Calculated properties

r2SCAN+rVV10 predicts that the removal of one surface atom as SiH3(g) on Si(110), with one H on each top Si atom, after adsorbing 4.8 H per nm² (1.25 nm² cell) (remark: not checked against measurements; a rebuilt layer, which a real surface needn't reach; an upper bound) has a minimum removal energy over the sites sampled, any ligands coming from the surface of 2.75 eV.
r2SCAN+rVV10 predicts that the removal of one surface atom as CuO(g) on initially unpassivated copper (110) surface with oxygen adsorbed to an areal density of 1.4 atoms/nm² (A = 0.72 nm² per surface cell) (remark: not checked against measurements; an upper bound) has a minimum removal energy over the sites sampled, any ligands coming from the surface of 5.84 eV.
rev-vdW-DF2//r2SCAN+rVV10 gives the removal of one surface atom as GeI(g) on Si0.5Ge0.5(100)-(2×1) with one H per dimer atom, after substituting I for 0.8 H per nm² (A = 1.23 nm² per surface cell) (remark: not checked against measurements; an upper bound; one random arrangement of the alloy) a minimum removal energy over the sites sampled, any ligands coming from the surface of 4.77 eV.
RPBE//r2SCAN+rVV10 predicts that the removal of one surface atom as Ge(g) on initially bare Ge(100), with buckled dimers (p(2×2)), after adsorbing 3.1 O per nm² (1.28 nm² cell) (remark: not checked against measurements; a rebuilt layer, which a real surface needn't reach; an upper bound) has a minimum removal energy over the sites sampled, any ligands coming from the surface of 3.40 eV.
RPBE//r2SCAN+rVV10 gives the removal of one surface atom as Ti(g) on O adsorbed on clean TiN(100), coverage 5.6 nm⁻² (A = 0.71 nm² per surface cell) (remark: not checked against measurements; a rebuilt layer, which a real surface needn't reach; an upper bound) a minimum removal energy over the sites sampled, any ligands coming from the surface of 10.72 eV.
RPBE//r2SCAN+rVV10 gives the removal of one surface atom as AlCl2(g) on initially unpassivated aluminum (110) surface with chlorine adsorbed to an areal density of 17.8 atoms/nm² (A = 0.90 nm² per surface cell) (remark: not checked against measurements; a rebuilt layer, which a real surface needn't reach; an upper bound) a minimum removal energy over the sites sampled, any ligands coming from the surface of 1.38 eV.
HSE06//r2SCAN+rVV10 gives the removal of one surface atom as InCl3(g) on pristine InP(110) after adsorption of 6.1 HCl/nm² (A = 1.47 nm² per surface cell) (remark: not checked against measurements; a rebuilt layer, which a real surface needn't reach; an upper bound) a minimum removal energy over the sites sampled, any ligands coming from the surface of 2.71 eV.
RPBE//r2SCAN+rVV10 predicts that the removal of one surface atom as H2O(g) on initially bare HfO2(-111) (monoclinic phase) + 1.5 HCl/nm² adsorbed (A = 1.31 nm² per surface cell) (remark: not checked against measurements; an upper bound) has a minimum removal energy over the sites sampled, any ligands coming from the surface of 1.78 eV.